Simulation summary

compound, case, functional, remark, ¹⁷O QCC (C_Q) [MHz]
amorphous InGaZnO4 (cooled at 270 K/ps), "O atom (bonded to 2 Ga and 1 Zn; 3.44 Å from the defect) at interstitial H (charge -1; as a hydroxyl; nearest metals In at 2.7 Å, In at 2.8 Å, Ga at 3.2 Å, In at 3.5 Å and Zn at 3.5 Å)", HSE06 on r2SCAN geometries, "such values missed their lab check; a learned potential made the glass; it may ionize in a larger cell; metals trap two of the electrons, and in HSE06 such forms are almost never as stable as charge +1", 5.24